Crystal & Symmetry & Case & Method & Remark & Result \\
\hline
gas-phase dissociation Al(iPr)2 → Al(iPr) + iPr & - & - & PBE0-D3(BJ)//ωB97X-D3(BJ) & not checked against measurements & BDE at 0 K 1.50 eV \\
a 6-atom Pd cluster on α-cristobalite SiO2(101) with 4.9 single silanols per nm² & - & lowest form found, unreacted with the surface & rev-vdW-DF2 & the same calculation in r2SCAN+rVV10 missed its lab check; may include a change of the surface itself; rests on an intact structure that is metastable against reacting with the surface & fragmentation energy into adsorbed clusters of 3 and 3 atoms 2.82 eV \\
the gas-phase ion-pair formation e⁻ + AlCl(NMe2)2 → Al(NMe2)2⁺ + Cl⁻ + e⁻ & - & - & r2SCAN-D4//ωB97X-D3(BJ) & not checked against measurements & thermodynamic threshold energy at 0 K 7.99 eV \\
tetragonal Al$_{3}$Zr (zirconium trialuminide) & I4/mmm, No. 139 & off-center substitutional F at the Al site, 4d Wyckoff site of Al, ZrAl3 structure type, Pearson symbol tI16 & r2SCAN & not checked against measurements & formation energy relative to the most stable F site in the extreme Al-rich limit, where a native defect has zero formation energy 2.81 eV; formation energy relative to the most stable F site in the extreme Zr-rich limit, where a native defect has zero formation energy 0.57 eV; formation energy relative to the most stable F site, at the midpoint of the chemical potential range 1.03 eV \\
bixbyite indium sesquioxide & - & Cr dopant on an In site, 6-fold O-coordinated In site, mean distance 2.18 Å, total magnetic moment 2 μB for q = +1 and 3 μB for q = 0, metastable configuration for q = +1 & DD-r2SCAN & the host also self-traps holes; from an extrapolated curve; such barriers missed their lab check, and real ones can be far lower & classical h⁺ capture barrier (CCD curve crossing, q$_{initial}$ = 0) 0.02 eV \\
cubic Rh (metallic rhodium) & Fm$\bar{3}$m, No. 225 & unsupported Ø 0.98 nm nanowire with [100] axial orientation, made, 21-atom repeat unit, axial transport at 300 K & PBEsol + non-self-consistent spin-orbit coupling on rescaled r2SCAN geometries & not checked against measurements; functionals differ widely on its moments & ballistic conductance 8.48 G₀; specific ballistic conductance G$_{b}$/A 0.876 ×10¹⁵ S/m²; ballistic conductance per area normalized to the bulk value 0.373; conductivity relative to bulk at the same constant relaxation time 0.124 \\
gas-phase reaction SiH(OMe)3 → SiH(OMe)2 + OMe & - & - & a collision-limit estimate on r2SCAN-D4//PBE0-D3(BJ) & not checked against measurements & common logarithm of an upper bound on the high-pressure-limit rate constant in s⁻¹ at 200 °C -32.7; common logarithm of an upper bound on the high-pressure-limit rate constant in s⁻¹ at 300 °C -23.6; common logarithm of an upper bound on the high-pressure-limit rate constant in s⁻¹ at 400 °C -17.2 \\
F(ads) on Mo(110) predosed with I to 6.2 atoms per nm² & - & supercell area of 1.12 nm² & rev-vdW-DF2 & this method missed its lab check on clean surfaces & adsorption energy, with more negative values meaning stronger binding -4.89 eV; shift in adsorption energy vs. the clean surface (positive if weaker) 0.29 eV \\
cubic CuLi$_{2}$Sn & F$\bar{4}$3m, No. 216 & - & r2SCAN + Boltzmann transport with electron-phonon scattering & this method missed its lab check & resistivity due to electron-phonon scattering at 295 K 7.33 μΩ cm; electron mean free path λ at 295 K, from the ρλ product and the phonon-limited resistivity 15.2 nm \\
the gas-phase silylation NbF5 + SiH2Cl2 → Nb(SiHCl2)F4 + HF & - & - & r2SCAN-D4//ωB97X-D3(BJ) & not checked against measurements & 298 K reaction enthalpy 168.6 kJ mol⁻¹ \\
amorphous mixed oxide of indium, gallium and zinc in the atomic proportions 10:1:1 & - & O atom (bonded to 3 In and 1 Zn at 2.07 to 2.30 Å), defect-free quenched configuration #3 & HSE06 on r2SCAN geometries & such values missed their lab check; a learned potential made the glass & ¹⁷O C_Q 4.15 MHz \\
cubic Nb (niobium metal) & Im$\bar{3}$m, No. 229 & substitutional Cu impurity & r2SCAN & not checked against measurements & heat of solution of Cu from bulk copper 0.41 eV \\
cubic Al$_{3}$Sc (scandium trialuminide) & Pm$\bar{3}$m, No. 221 & unsupported Ø 1.31 nm nanowire with [111] axial orientation, made, 56 atoms per unit cell, composition Al$_{42}$Sc$_{14}$ & PBEsol on rescaled r2SCAN geometries & this method missed its lab check on elements' work functions & work function 3.83 eV \\
clean GaAs(110) & - & reaction PH3(g) → PH2* + H* (dissociative adsorption; PH2 goes to the Ga atom and H to the As atom) at two bonded surface atoms (bare Ga and bare As), 1.35 nm² cell & r2SCAN+rVV10 & this method missed its lab check on barriers & activation barrier from the adsorbed state 1.38 eV; transition-state energy relative to the separated reactants 0.56 eV; reverse activation barrier E$_{a}$(rev) 1.11 eV \\
hexagonal TiB$_{2}$ (titanium diboride) & P6/mmm, No. 191 & Ag dopant on a B site, rich conditions defined by equilibrium with the elemental solids or by vacancy formation energies falling to zero, other intermetallic or compound phases disregarded & r2SCAN & not checked against measurements; may not be converged with the cell's size & Ag impurity formation energy in the Ti-rich limit, referenced to bulk Ag 5.79 eV; Ag impurity formation energy in the B-rich limit, referenced to bulk Ag 7.47 eV \\
dissociation of adsorbed CCO into adsorbed C2 and O on Pt(111) & - & - & RPBE//rev-vdW-DF2 & not checked against measurements & energy of reaction with all species adsorbed separately 2.81 eV \\
a-Si$_{3}$N$_{4}$ surface bearing 4.3 NH$_{2}$ groups and 4.3 NH groups per nm² & - & reaction N-[C4H8O]* + Hf(NEtMe)4 → N-Hf(NEtMe)3* + [C4H8O]NEtMe* (Hf(NEtMe)4 = tetrakis(ethylmethylamido)hafnium) at a full inhibitor layer of butanal (bound by butanal → C4H8O*; 0.9 per nm²), surface cell area 1.16 nm² & r2SCAN+rVV10 & an unconfirmed saddle; one patch of a glass that a learned potential made; the slab has a lower form & smaller reactive C-N separation at the transition state 2.77 Å; longer of the two reacting C-N distances at the TS 3.22 Å; smaller reactive Hf-N separation at the transition state 2.13 Å; longer of the two reacting Hf-N distances at the TS 2.26 Å \\
cubic boron monoarsenide & - & W dopant on a B site, q = -1, W relaxed off-site to a vacancy–interstitial-like geometry, no electron–phonon scattering, defect density 1e20 cm⁻³, T = 300 K, relaxation time approximation & HSE06 (partly with r2SCAN force constants) + T-matrix and Boltzmann transport & the same calculation in r2SCAN missed its lab check on dopants that give free carriers; rough, as its electronic state depends on the k-points; rough, as it relaxed to another structure than r2SCAN's; that move may be an artifact of one k-point & frequency below which phonons contribute 50% of κ$_{L}$ 1.1 THz; phonon mean free path at 50% cumulative thermal conductivity 2300 nm \\
pseudomorphic Si$_{0.5}$Ge$_{0.5}$(001)-2×1 on the Si lattice (−2.0% strain), with co-adsorbed H on sites surrounding the reaction site & - & reaction SiHCl3(g) → SiHCl2* + Cl* (dissociative adsorption; SiHCl2 goes to the Ge atom and Cl to the Si atom) at the two atoms of one dimer (bare Si and bare Ge), 2.36 nm² supercell & transition-state theory on r2SCAN+rVV10 & this method missed its lab check on barriers; a barrierless path may exist; one random arrangement of the alloy & log10[k(800 °C)/s⁻¹], starting from the adsorbed state 10.4; log10[k(1000 °C)/s⁻¹], starting from the adsorbed state 10.6 \\
intermediate of the gas-phase protolysis Pt(CH3)3Cp + HCl → Pt(CH3)2CpCl + CH4 & - & 2S + 1 = 1, sole reacting bonds: old Pt-C, new H-C & PBE0-D3(BJ)//ωB97X-D3(BJ) & not checked against measurements & 298 K enthalpy referenced to the isolated reactants 118.1 kJ mol⁻¹ \\
low-density amorphous structure of InGaZnO$_{4}$ at 4.75 grams per cubic centimetre & - & O atom (bonded to 2 In, 1 Ga and 1 Zn at 1.90 to 2.42 Å), defect-free quenched configuration #5 & LAK on r2SCAN geometries & such values missed their lab check; a learned potential made the glass & ¹⁷O C_Q -2.84 MHz \\
(100) face of silicon, 2×1 reconstructed and covered with one hydrogen per dimer atom, after gaining 1.7 HF units per square nanometer & - & recoil ejection of SiF2 from the surface, SiF$_{2}$ with 2 Si-Si bonds to the surface given a translational kick straight out along the normal, its Si starting 1.38 Å under the highest atom, in a 1.18 nm² cell at 0 K & r2SCAN & this method missed its lab check on differences between elements' cohesive energies & frozen-geometry removal energy E$_{rem}$ of neutral SiF$_{2}$ 3.65 eV \\
cubic Pb (metallic lead) & Fm$\bar{3}$m, No. 225 & geometry optimized at the r²SCAN level & PBEsol + Boltzmann transport with a constant mean free path & the same calculation in r2SCAN missed its lab check; the mean Hall coefficient's sign depends on the scattering that is assumed & low-field ordinary Hall constant at 295 K (positive if hole-like) -0.317 ×10⁻¹⁰ m³/C \\
gas-phase oxidative addition Mo(CH2CHCH2)Cp(CO) + Si2H6 → Mo(CH2CHCH2)(SiH3)2Cp(CO) & - & - & ωB97M-V//ωB97X-D3(BJ) & this method missed its lab check on transition metals' reaction enthalpies & 298 K reaction enthalpy -157.4 kJ mol⁻¹; ΔG$_{rxn}$ (100 °C, 1 bar) -81.2 kJ mol⁻¹; ΔG$_{rxn}$ (200 °C, 1 bar) -60.5 kJ mol⁻¹; ΔG$_{rxn}$ (300 °C, 1 bar) -39.8 kJ mol⁻¹; ΔG$_{rxn}$ (400 °C, 1 bar) -19.3 kJ mol⁻¹ \\
thermal ALD of NiSi2 on Si-terminated NiSi2(111) from Ni(dmap)2, then SiH4, then H2 & - & doses: 10 Pa for 2 s then 100 Pa for 10 s then 100 Pa for 10 s, with 5 s purges, dmap: 1-dimethylamino-2-propoxide & a mean-field microkinetic model on rev-vdW-DF2 (worse than guessing on published processes) & this model missed its lab check; growth from the precursor alone may be false; the model has no sink for the precursor's carbon, so any that stays limits growth; saturation is unsure, as dense layers rebuild the surface; no growth of NiSi2, with solid SiO2 favoured; that may be false, as this functional puts deposition too far uphill; not yet steady & net GPC (Ni, 200 °C) 0.00 atoms/nm²; net GPC (Si, 200 °C) 0.024 atoms/nm² \\
GaCl$_{2}$(H$_{2}$O)-SbH$_{2}$ + Br$_{2}$ reaction in water (Ga–Sb bond oxidation, cluster model of GaSb) & - & extra explicit H2O: 3, etchant: 1 mol/L, reaction type: multistep oxidation & r2SCAN-D4/SMD//B3LYP-D4 & this method missed its lab check; includes the metal's uptake of water; the metal may hold too few waters & free energy of the pre-reaction complex with respect to the isolated reactants at 25 °C -21.9 kJ mol⁻¹; Gibbs energy of the first intermediate relative to the separated reactants (with the bond whole and no new group other than water on the metal after the oxidant has split, 25 °C) -151.2 kJ/mol; Gibbs energy of the second intermediate relative to the separated reactants (with the bond whole and no new group other than water on the metal after the oxidant has split, 25 °C) -189.7 kJ/mol; ΔG(TS3, Ga–Sb cleavage) vs. separated reactants at 25 °C -184.3 kJ mol⁻¹; relative Gibbs energy of the post-reaction complex (25 °C, separated reactants as zero) -244.0 kJ mol⁻¹ \\
gaseous Mo(C2H4)(CO)3 & - & name: tricarbonyl(ethylene)molybdenum & ωB97X-D3(BJ) & - & energy of zero-point vibrations 2.144 eV \\
bare W(110) surface & - & reaction [S]* + AlMe2(OiPr) → Me* + [S]AlMe(OiPr)* (AlMe2(OiPr) = isopropoxodimethylaluminium) at a full inhibitor layer of butanethiol (bound by BuSH → C4H9* + S* + ½ H2; 2.7 per nm²), surface cell area 1.48 nm² & optB88-vdW//r2SCAN+rVV10 & not checked against measurements & ΔE$_{r}$ for forming the adsorbed products from the non-interacting reactants 0.02 eV \\
amorphous mixed oxide of indium, gallium and zinc in the atomic proportions 1:2:1 & - & nearest metal to an H on metal at an O vacancy holding one H (charge +1) & LAK on r2SCAN geometries & such values missed their lab check; a learned potential made the glass; some sites include a lasting rearrangement of the glass & ⁷¹Ga nuclear quadrupole coupling constant C_Q (mean absolute value, 8 sites with Ga in that position) 18.6 MHz; minimum absolute ⁷¹Ga quadrupolar coupling constant C_Q among 8 sites where that atom is Ga 3.7 MHz; largest magnitude of the ⁷¹Ga quadrupole coupling constant C_Q over 8 sites where the metal is Ga 29.7 MHz; 1σ variability of the ⁷¹Ga QCC magnitude (C_Q) among 8 Ga sites 8.7 MHz \\
the gas-phase dissociative ionization e⁻ + InOI → InO + I⁺ + 2 e⁻ & - & - & PBE0-D3(BJ)//ωB97X-D3(BJ) & not checked against measurements & thermodynamic threshold energy at 0 K 12.52 eV \\
bare Ru(0001) versus amorphous SiO2 with 4.1 OH per nm² & - & initial uptake of MoCl5 after the inhibitor butylphosphonic acid (100 Pa; a layer with a one-molecule gap in each cell wherever it stays), precursor at 10 Pa & transition-state theory on r2SCAN+rVV10 (no better than guessing on published processes) & this method missed its lab check on sticking probabilities; first steps on ideal surfaces, not a film's selectivity; one patch of a glass that a learned potential made; the slab has a lower form; this approach missed its lab check on selectivity & log10 of the Ru(0001)/SiO$_{2}$ uptake rate ratio at 250 °C 0.9 \\
ferroelectric orthorhombic hafnium dioxide & - & Mo in an interstitial position, at the chemical-potential limit giving the lowest formation energy, Δμ(Mo) = 0 eV (elemental reference) & r2SCAN with HSE06 band edges & a lower state may be missing; not checked against measurements & ΔE$_{f}$(q = +3) with the Fermi energy at the VBM -3.45 eV; ΔE$_{f}$(q = +2) with the Fermi energy at the VBM -0.62 eV; ΔE$_{f}$(q = +1) with the Fermi energy at the VBM 2.68 eV; ΔE$_{f}$(q = 0) with the Fermi energy at the VBM 6.82 eV; defect formation energy at mid-gap 5.46 eV \\